Computed values

Formula  Space group  Method  Bulk modulus [GPa]
BiInS2  Cmcm  r2SCAN+rVV10  40